Simulation summary

rhombohedral Ag₇Zr₆F₃₁ (space group R-3, No. 148) | r2SCAN meta-GGA | elastic bulk modulus 88 GPa
tetragonal Rb₂NaNiF₆ (space group I4/mmm, No. 139) | r²SCAN+U | elastic bulk modulus 49 GPa
monoclinic YWN₃ (space group C2/c, No. 15) | r2SCAN meta-GGA | elastic bulk modulus 58 GPa
hexagonal EuPt₄B (space group P6/mmm, No. 191) | r2SCAN meta-GGA (remark: In frozen waves, with the same functional and other k-points, the mode nearest to the one at 688i cm⁻¹ lies at 30, so that frequency is doubtful) | elastic bulk modulus 182 GPa
tetragonal Ba₂As (space group I4/mmm, No. 139) | r²SCAN+rVV10 | elastic bulk modulus 27 GPa
tetragonal CuAlOSe (space group P4/nmm, No. 129) | r2SCAN meta-GGA | elastic bulk modulus 106 GPa
monoclinic K₃NbO(HF₂)F₅ (space group C2/c, No. 15) | r2SCAN meta-GGA | elastic bulk modulus 26 GPa
tetragonal ZnP₄ (space group P4₁2₁2, No. 92) | r2SCAN meta-GGA | elastic bulk modulus 71 GPa
Na2S4O6·2H2O (space group C2) | r2SCAN meta-GGA | elastic bulk modulus 16 GPa
orthorhombic BiTa₂O₆F (space group Imma, No. 74) | r2SCAN meta-GGA | elastic bulk modulus 144 GPa
tetragonal SrNi₂Sb₂ (space group I4/mmm, No. 139) | r2SCAN meta-GGA | elastic bulk modulus 73 GPa
cubic Hg₂Ni₂SF₆ (space group Fd-3m, No. 227) | r²SCAN+U | elastic bulk modulus 104 GPa
hexagonal Ba₂InAlO₅ (space group P6₃/mmc, No. 194) | r2SCAN meta-GGA | elastic bulk modulus 108 GPa
cubic Ti₄O₃N (space group Pm-3m, No. 221) | r2SCAN meta-GGA | elastic bulk modulus 229 GPa
CaMnSb2 (space group P4/nmm) | r²SCAN+rVV10 (remark: In frozen waves, with the same functional and other k-points, the mode nearest to the one at 125i cm⁻¹ lies at 73i, so that frequency is doubtful) | elastic bulk modulus 43 GPa
tetragonal Ag₂SnF₆ (space group P4₂/mnm, No. 136) | r2SCAN meta-GGA | elastic bulk modulus 49 GPa
tetragonal CuTa₂O₆ (space group P4₂/mnm, No. 136) | r2SCAN meta-GGA | elastic bulk modulus 204 GPa
Bi2Te3-type In2Te3 (space group R-3m) | r²SCAN+rVV10 | elastic bulk modulus 32 GPa